Calculated properties

Within SOGGA, AlTaZrC (#44) is found to have a density of states within about 0.4 eV of the Fermi level of 0.331 states/eV per atom. A neutral native Ti interstitial in Mo3TiTe8 (#187) (supercell of 36 atoms) was studied in rVV10, where its density of states within about 0.4 eV of the Fermi level equals 0.358 states/eV per atom. Br substituting for S in UOS (P4/nmm) (1 in 8) was studied in HSE06 hybrid DFT (remark: doubtful), where its density of states within about 0.4 eV of the Fermi level equals 0.087 states/eV per atom and its spin polarisation near the Fermi level equals 72.90 %. Within r2SCAN meta-GGA, inverse Heusler CoMn2Si (#216) (remark: doubtful) is found to have a density of states within about 0.4 eV of the Fermi level of 0.483 states/eV per atom, a spin polarisation near the Fermi level of 90.86 % and a largest spin moment on one atom of 3.188 μB. Substitutional In on the Ag site (next to 10 Ag and 2 Au) in Ag7Au2 (#162) (substitution level 1/21) was studied in HSE06 hybrid DFT (remark: doubtful), where its density of states within about 0.4 eV of the Fermi level equals 0.282 states/eV per atom. Sb substituting for Si in YCuSi (Pmmm) (1 in 8) was studied in HSE12s, where its density of states within about 0.4 eV of the Fermi level equals 0.380 states/eV per atom. Substitutional Nb on the Ti site (site 2 of 2) in GaTi3O (#63) (substitution level 1/18) was studied in r2SCAN meta-GGA, where its density of states within about 0.4 eV of the Fermi level equals 0.605 states/eV per atom. Substitutional Ti on the Zr site in CrB-type ZrSi (substitution level 1/12) was studied in HSE06 hybrid DFT, where its density of states within about 0.4 eV of the Fermi level equals 0.271 states/eV per atom. Within DFT (PBEsol), Au substituting for W in hP12-WB2 (P63/mmc) (25% Au) is found to have a density of states within about 0.4 eV of the Fermi level of 0.264 states/eV per atom. Within HSE06 hybrid DFT, Mo2W3Ge2Si8 (#12) is found to have a density of states within about 0.4 eV of the Fermi level of 0.069 states/eV per atom. Within HSE06 hybrid DFT, a neutral In-on-P antisite defect (site 1 of 3) in In6N2P3Sb (#6) (supercell of 24 atoms) is found to have a density of states within about 0.4 eV of the Fermi level of 0.202 states/eV per atom. Pb3CuMn2Sc3 (#38) was studied in r2SCAN meta-GGA, where its density of states within about 0.4 eV of the Fermi level equals 0.539 states/eV per atom, its spin polarisation near the Fermi level equals -46.67 % and its largest spin moment on one atom equals 3.732 μB. Within r2SCAN meta-GGA, Ir substituting for Pt (site 1 of 2) in Co4Pt3Pd (P4/mmm) (16.7% Ir) is found to have a density of states within about 0.4 eV of the Fermi level of 0.863 states/eV per atom, a spin polarisation near the Fermi level of -61.67 %, a net spin moment of the cell of 19.82 μB and a largest spin moment on one atom of 2.130 μB. Within DFT (PBEsol), In2AuAg3MgCa (#8) is found to have a density of states within about 0.4 eV of the Fermi level of 0.328 states/eV per atom and an energy of mixing from CaMgAu4In2 and CaMgAg4In2 in the R-3m structure of -0.209 meV/atom. Ga substituting for Mo in Ba2NbMoO6 (Fm-3m) (1 in 4) was studied in r²SCAN+rVV10, where its density of states within about 0.4 eV of the Fermi level equals 0.100 states/eV per atom, its spin polarisation near the Fermi level equals 30.36 %, its net spin moment of the cell equals 8.667 μB and its largest spin moment on one atom equals 1.643 μB. Within DFT (PBEsol), a neutral vacant Ni site (next to 6 Fe, 2 Mn, 3 Ni and 1 Pd) in Ni5PdFe4Mn2 (#10) (supercell of 24 atoms) is found to have a density of states within about 0.4 eV of the Fermi level of 1.173 states/eV per atom, a spin polarisation near the Fermi level of -1.26 %, a net spin moment of the cell of 36.71 μB and a largest spin moment on one atom of 2.827 μB. Substitutional Co on the Pd site (14-fold site) in Pd3B (#62) (substitution level 1/24) was studied in r2SCAN meta-GGA, where its density of states within about 0.4 eV of the Fermi level equals 0.370 states/eV per atom, its spin polarisation near the Fermi level equals -4.87 %, its net spin moment of the cell equals 1.917 μB and its largest spin moment on one atom equals 1.883 μB. Y6AsBi3Sb2 (C2) was studied in HSE06 hybrid DFT, where its density of states within about 0.4 eV of the Fermi level equals 0.106 states/eV per atom. GaLa5Se4 (#87) was studied in HSE06 hybrid DFT, where its density of states within about 0.4 eV of the Fermi level equals 0.343 states/eV per atom. A neutral Ni-on-Sb antisite (4-fold site) in La2PdNi4Sb3 (P-4m2) (30-atom cell) was studied in r2SCAN meta-GGA, where its density of states within about 0.4 eV of the Fermi level equals 0.797 states/eV per atom. Substitutional Hf on the Sc site in IrSc2Mg (#225) (substitution level 1/16) was studied in DFT (PBEsol), where its density of states within about 0.4 eV of the Fermi level equals 0.653 states/eV per atom. Within MS-B86bl, substitutional Mn on the Fe site in Al6Fe (#63) (substitution level 1/4) is found to have a density of states within about 0.4 eV of the Fermi level of 0.311 states/eV per atom. A neutral vacant Tc site in TcF2Cl2 (#65) (supercell of 30 atoms) was studied in r²SCAN+SOC, where its density of states within about 0.4 eV of the Fermi level equals 0.654 states/eV per atom. Within DFT (PBEsol), Pd7Au2 (C2/m) is found to have a density of states within about 0.4 eV of the Fermi level of 1.506 states/eV per atom, a shear modulus (Hill average) of 52.22 GPa, a Young's modulus (Hill average) of 144.0 GPa, a highest zone-centre vibration of the computed cell of 198.6 cm⁻¹, a Poisson's ratio (Hill average) of 0.379 and a longitudinal speed of sound in a polycrystal of 4.379 km/s.